Compound	Functional	Remark	Result
single CH$_4$ molecule on a suspended graphene membrane with a nanopore left by one missing six-membered ring and 6 nitrogen atoms replacing the rim carbons	r²SCAN+rVV10	r2SCAN+rVV10 missed its lab check on the few such cases measured; one such state, which may not be the lowest	energy relative to the free gas (dissociated and chemisorbed) -0.68 eV
one H2O molecule on free-standing monolayer h-BN with a triangular nine-atom hole (six B and three N) whose 9 rim atoms each carry one H	rev-vdW-DF2 on r²SCAN+rVV10 geometries	r2SCAN+rVV10 missed its lab check on the few such cases measured; the top lies outside the opening, and another way may avoid it; partly strain, at r2SCAN+rVV10's lattice constant; only a gas that has settled in a well meets a barrier	energy of the penetration transition state with respect to the free gas -0.28 eV